[PBEsol] Ga3BP4 in P-43m: Vickers hardness (empirical estimate) = 9.775 GPa, longitudinal speed of sound in a polycrystal = 6.781 km/s, transverse speed of sound in a polycrystal = 4.003 km/s, elastic Debye temperature = 507.0 K